DFT results

- triclinic Ni₄TaNb₄Sb₃O₂₄ (#2): r2SCAN+U bulk modulus 194 GPa